Computed values

Within DFT-r2SCAN, K3BeF5 (No. 140) is found to have an electron effective mass in the ab plane of 0.57 m0 and an electron effective mass m_e* along the c direction of 0.55 m0.